Calculated properties

- SnGeTe2 in R3m: r2SCAN+rVV10 ΔEf -0.1 eV/atom